First-principles data

According to r²SCAN, a free-standing 2D crystal of trigonal AlSCl in No. 156 (thickness of 2 layers) (remark: doubtful) has an IP of 8.19 eV. At the r2SCAN+rVV10 level, a free-standing 2D crystal of monoclinic RhPoBr in No. 12 (thickness of 3 layers) shows an IP of 5.03 eV. At the GGA-PBEsol level, a free-standing 2D crystal of hexagonal SnAt2 in No. 186 (1L nanosheet) shows an IP of 5.43 eV. According to rVV10, a free-standing 2D crystal of α-zirconium diiodide in No. 11 (thickness of 4 layers) has an IP of 4.12 eV. According to TM, the (101) surface of MgZrN2 in I41/amd (4.0 Å film) has an IP of 4.21 eV. At the HSE level, a film, in (11-20) orientation, of ScInS2 (thickness ≈ 7 Å, indices referred to the ordered cell, O substituted for the outermost S) shows an IP of 4.76 eV. At the r²SCAN level, the (0 1 0) facet of monoclinic Ga2AlNAs2 in No. 8 (5.6 Å slab) shows an IP of 5.41 eV. According to r²SCAN, the (0 0 1) facet of orthorhombic SrCuS2 in No. 63 (9.0 Å slab) has an IP of 4.91 eV.